Simulation summary

β-phase Si3N4(0001) at coverages of 6.0 NH2 nm⁻² and 6.0 NH nm⁻², reaction N-SiMe(NMe2)2* + NH3 → N-SiMe(NH2)(NMe2)* + HNMe2 (co-reactant's ligand exchange; following N-H* + SiMe(NMe2)3 → N-SiMe(NMe2)2* + HNMe2; the grafted Si is bonded to one NH of the surface), 1.50 nm² supercell
functional: r²SCAN+rVV10
TS bond length of the new H-N bond: 1.27 angstrom
TS bond length of the new Si-N bond: 1.99 angstrom
saddle-point distance R(N···H) of the bond broken in the reaction: 1.30 angstrom
saddle-point distance R(Si···N) of the bond broken in the reaction: 1.95 angstrom
transition-state ν_imag (lower bound): 1177 cm^-1